{"formula": "amorphous indium gallium oxide with an atomic In:Ga ratio of 1:1", "case": "Ga atom (bonded to 4 O; 2.76 Å from the defect) at an O vacancy (charge +2; the missing O was bonded to 3 Ga; nearest metals Ga at 2.2 Å, Ga at 2.2 Å, Ga at 2.8 Å, Ga at 2.9 Å and Ga at 3.5 Å)", "xc": "LAK on r2SCAN geometries", "remark": "such values missed their lab check; a learned potential made the glass", "⁷¹Ga quadrupolar coupling constant C_Q [MHz]": 16.9}
{"formula": "amorphous indium gallium oxide with an atomic In:Ga ratio of 1:2", "case": "Ga atom (bonded to 4 O at 1.83 to 1.87 Å), defect-free, quenched sample 4", "xc": "r2SCAN", "remark": "such values missed their lab check; a learned potential made the glass; the sign means little, as η is near 1", "⁷¹Ga quadrupolar coupling constant C_Q [MHz]": 11.7, "EFG asymmetry parameter η": 0.92}
{"formula": "amorphous In-Ga-Zn oxide (In:Ga:Zn = 1:1:4)", "case": "Ga atom (bonded to 4 O at 1.82 to 1.88 Å), defect-free, quenched sample 5", "xc": "HSE06 on r2SCAN geometries", "remark": "such values missed their lab check; a learned potential made the glass", "⁷¹Ga quadrupolar coupling constant C_Q [MHz]": 11.2}
{"formula": "amorphous gallium zinc oxide with an atomic Ga:Zn ratio of 5:1", "case": "Ga atom (bonded to 4 O; 3.80 Å from the defect) at an O vacancy holding one H (charge +1; as H on metal; the missing O was bonded to 3 Ga; nearest metals Ga at 1.6 Å, Ga at 1.9 Å, Ga at 3.0 Å, Ga at 3.2 Å and Ga at 3.6 Å)", "xc": "r2SCAN", "remark": "such values missed their lab check; a learned potential made the glass; includes a lasting rearrangement of the glass", "⁷¹Ga quadrupolar coupling constant C_Q [MHz]": -17.6, "EFG asymmetry parameter η": 0.56}
{"formula": "amorphous In-Ga-Zn oxide (In:Ga:Zn = 1:2:1)", "case": "Ga atom (bonded to 4 O; 2.22 Å from the defect) at interstitial H (charge -1; as a hydroxyl; nearest metals Ga at 2.2 Å, Zn at 2.4 Å, Zn at 2.5 Å, Ga at 2.5 Å and Zn at 2.6 Å)", "xc": "r2SCAN", "remark": "such values missed their lab check; a learned potential made the glass; metals trap two of the electrons, and in HSE06 such forms are almost never as stable as charge +1; includes a lasting rearrangement of the glass", "⁷¹Ga quadrupolar coupling constant C_Q [MHz]": 9.5, "EFG asymmetry parameter η": 0.88}
{"formula": "amorphous Ga-Zn oxide (Ga:Zn = 2:1)", "case": "Ga atom (bonded to 4 O; 3.90 Å from the defect) at interstitial H (charge +1; as a hydroxyl; nearest metals Zn at 2.3 Å, Ga at 2.4 Å, Ga at 2.9 Å, Zn at 3.0 Å and Ga at 3.1 Å)", "xc": "LAK on r2SCAN geometries", "remark": "such values missed their lab check; a learned potential made the glass; includes a lasting rearrangement of the glass", "⁷¹Ga quadrupolar coupling constant C_Q [MHz]": 22.6}
{"formula": "amorphous In-Ga-Zn oxide (In:Ga:Zn = 1:4:1)", "case": "Ga atom (bonded to 5 O; 2.42 Å from the defect) at interstitial H (charge -1; as a hydroxyl; nearest metals Ga at 2.4 Å, Ga at 2.5 Å, In at 2.5 Å, Ga at 3.3 Å and Ga at 3.5 Å)", "xc": "LAK on r2SCAN geometries", "remark": "such values missed their lab check; a learned potential made the glass; the structure isn't a minimum in HSE06; metals trap two of the electrons, and in HSE06 such forms are almost never as stable as charge +1; includes a lasting rearrangement of the glass", "⁷¹Ga quadrupolar coupling constant C_Q [MHz]": -10.3}
{"formula": "amorphous gallium zinc oxide with an atomic Ga:Zn ratio of 1:1", "case": "Ga atom (bonded to 4 O; 3.62 Å from the defect) at an O vacancy with one H 2.2 Å away (charge -1; as H on metal; the missing O was bonded to 1 Ga and 3 Zn; the metals nearest to the vacant site are Zn at 1.5 Å, Zn at 1.9 Å, Zn at 2.1 Å, Ga at 2.3 Å and Ga at 3.4 Å)", "xc": "HSE06 on r2SCAN geometries", "remark": "such values missed their lab check; a learned potential made the glass; the structure isn't a minimum in HSE06; metals trap two of the electrons", "⁷¹Ga quadrupolar coupling constant C_Q [MHz]": 10.4}